With LAK ΔSCF on r2SCAN geometries, we obtain for a Zn atom (with a share of the trapped electrons; neighbours O at 1.90, 1.93, 1.97 and 2.24 Å; nearest metal Ga at 3.19 Å; 2.46 Å from the defect) at an O vacancy (charge 0; the missing O was bonded to 2 In and 2 Zn; nearest metals In at 1.8 Å, In at 2.2 Å, Zn at 2.5 Å and Zn at 2.6 Å) in amorphous InGaZnO4 with a low mass density of 5.24 g cm⁻³ (remark: not checked against measurements; a learned potential made the glass) an E_B(Zn 2p) − ⟨E_B(Zn 2p, defect-free film)⟩ of 0.34 eV.